First-principles data

Task: estimate the harmonic free energies on optB88-vdW//rev-vdW-DF2 result for PF3 adlayer on the Si-terminated Mo3Si (110) facet (1.35 nm² cell) (remark: not checked against measurements; rough, and ignores reactions).
Answer: θ_eq at 200 °C and 10 Pa PF3 2.2 per nm², θ_eq at 300 °C and 10 Pa PF3 0.0 per nm² and θ_eq at 400 °C and 10 Pa PF3 0.0 per nm²

Task: estimate the harmonic free energies on r2SCAN+rVV10//rev-vdW-DF2 result for PF3(ads) on Pt(111) (1.29 nm² cell) (remark: rough, and ignores reactions).
Answer: θ_eq at 200 °C and 10 Pa PF3 4.7 per nm², θ_eq at 300 °C and 10 Pa PF3 4.7 per nm² and θ_eq at 400 °C and 10 Pa PF3 3.9 per nm²

Task: estimate the harmonic free energies on RPBE//rev-vdW-DF2 result for Cl-adatom-covered HfSi(210) (Si-terminated, axes b < c < a) (1.07 nm² cell) (remark: not checked against measurements; rough, and ignores reactions; a lower bound, as no denser layer was counted).
Answer: θ_eq at 200 °C and 10 Pa Cl2 7.5 per nm², θ_eq at 300 °C and 10 Pa Cl2 7.5 per nm² and θ_eq at 400 °C and 10 Pa Cl2 7.5 per nm²

Task: estimate the harmonic free energies on optB88-vdW//rev-vdW-DF2 result for an adlayer of NH3 on Ru(0001) (1.02 nm² cell) (remark: rough, and ignores reactions).
Answer: θ_eq at 200 °C and 10 Pa NH3 1.0 per nm², θ_eq at 300 °C and 10 Pa NH3 0.0 per nm² and θ_eq at 400 °C and 10 Pa NH3 0.0 per nm²

Q: What does harmonic free energies on rev-vdW-DF2 give for adsorbed layer of I atoms on Co/Si-terminated CoSi2(110) (1.21 nm² cell) (remark: not checked against measurements; rough, and ignores reactions)?
A: The θ_eq at 400 °C and 10 Pa I2 is 5.8 per nm².

Task: estimate the harmonic free energies on optB88-vdW//rev-vdW-DF2 result for NH3-covered Si-terminated MnP-type RhSi(011) (cell setting b < a < c) (1.58 nm² cell) (remark: not checked against measurements; rough, and ignores reactions).
Answer: θ_eq at 200 °C and 10 Pa NH3 0.0 per nm², θ_eq at 300 °C and 10 Pa NH3 0.0 per nm² and θ_eq at 400 °C and 10 Pa NH3 0.0 per nm²

Task: estimate the harmonic free energies on r2SCAN+rVV10//rev-vdW-DF2 result for an adsorbed layer of atomic nitrogen on NiSi(010) (Ni/Si-terminated, cell axes b < a < c) (1.16 nm² cell) (remark: not checked against measurements; rough, and ignores reactions; a lower bound, as no denser layer was counted).
Answer: θ_eq at 200 °C and 10 Pa N2 6.9 per nm², θ_eq at 300 °C and 10 Pa N2 6.9 per nm² and θ_eq at 400 °C and 10 Pa N2 6.9 per nm²

Task: estimate the harmonic free energies on optB88-vdW//rev-vdW-DF2 result for an adlayer of atomic F on Si-terminated ZrSi2(021) (axes c < a < b) (0.92 nm² cell) (remark: not checked against measurements; rough, and ignores reactions; a lower bound, as no denser layer was counted).
Answer: θ_eq at 200 °C and 10 Pa F2 18.6 per nm², θ_eq at 300 °C and 10 Pa F2 18.6 per nm² and θ_eq at 400 °C and 10 Pa F2 18.6 per nm²

Task: estimate the harmonic free energies on optB88-vdW//rev-vdW-DF2 result for adsorbed layer of I atoms on Hf/N-terminated HfN(100) (1.03 nm² cell) (remark: not checked against measurements; rough, and ignores reactions; a lower bound, as no denser layer was counted).
Answer: θ_eq at 200 °C and 10 Pa I2 7.8 per nm², θ_eq at 300 °C and 10 Pa I2 7.8 per nm² and θ_eq at 400 °C and 10 Pa I2 7.8 per nm²

Task: estimate the harmonic free energies on r2SCAN+rVV10//rev-vdW-DF2 result for N adatom layer on the (111) face of iridium (1.03 nm² cell) (remark: rough, and ignores reactions).
Answer: θ_eq at 200 °C and 10 Pa N2 0.0 per nm², θ_eq at 300 °C and 10 Pa N2 0.0 per nm² and θ_eq at 400 °C and 10 Pa N2 0.0 per nm²

Task: estimate the harmonic free energies on rev-vdW-DF2 result for an adlayer of atomic Cl on Si/Ti-terminated Ti5Si3(0001) (1.44 nm² cell) (remark: not checked against measurements; rough, and ignores reactions; a lower bound, as no denser layer was counted).
Answer: θ_eq at 200 °C and 10 Pa Cl2 11.1 per nm², θ_eq at 300 °C and 10 Pa Cl2 8.3 per nm² and θ_eq at 400 °C and 10 Pa Cl2 8.3 per nm²

Task: estimate the harmonic free energies on rev-vdW-DF2 result for an adlayer of atomic H on Al/Cu-terminated θ-CuAl2(101) (1.41 nm² cell) (remark: not checked against measurements; rough, and ignores reactions).
Answer: θ_eq at 200 °C and 10 Pa H2 0.0 per nm², θ_eq at 300 °C and 10 Pa H2 0.0 per nm² and θ_eq at 400 °C and 10 Pa H2 0.0 per nm²

Q: What does harmonic free energies on optB88-vdW//rev-vdW-DF2 give for an adlayer of atomic O on Ni(111) (0.85 nm² cell) (remark: not checked against measurements; rough, and ignores reactions; a lower bound, as no denser layer was counted)?
A: The θ_eq at 200 °C and 10 Pa O2 is 11.8 per nm² and the θ_eq at 300 °C and 10 Pa O2 is 11.8 per nm².

Q: What does harmonic free energies on optB88-vdW//rev-vdW-DF2 give for PF3 adlayer on the Al-terminated RuAl (100) facet (1.07 nm² cell) (remark: not checked against measurements; rough, and ignores reactions; a lower bound, as no denser layer was counted)?
A: The θ_eq at 200 °C and 10 Pa PF3 is 2.8 per nm² and the θ_eq at 300 °C and 10 Pa PF3 is 2.8 per nm².

Task: estimate the harmonic free energies on r2SCAN+rVV10//rev-vdW-DF2 result for O adatom layer on the (111) face of rhodium (1.01 nm² cell) (remark: rough, and ignores reactions).
Answer: θ_eq at 300 °C and 10 Pa O2 13.9 per nm² and θ_eq at 400 °C and 10 Pa O2 11.9 per nm²

Task: estimate the harmonic free energies on RPBE//rev-vdW-DF2 result for an adlayer of atomic I on Si/Ti-terminated C54-TiSi2(131) (axes a < b < c) (1.11 nm² cell) (remark: not checked against measurements; rough, and ignores reactions).
Answer: θ_eq at 200 °C and 10 Pa I2 5.4 per nm², θ_eq at 300 °C and 10 Pa I2 5.4 per nm² and θ_eq at 400 °C and 10 Pa I2 5.4 per nm²

Q: What does harmonic free energies on r2SCAN+rVV10//rev-vdW-DF2 give for NH3 adlayer on the Co/Si-terminated CoSi(100) surface (1.17 nm² cell) (remark: not checked against measurements; rough, and ignores reactions)?
A: The θ_eq at 200 °C and 10 Pa NH3 is 0.9 per nm², the θ_eq at 300 °C and 10 Pa NH3 is 0.0 per nm² and the θ_eq at 400 °C and 10 Pa NH3 is 0.0 per nm².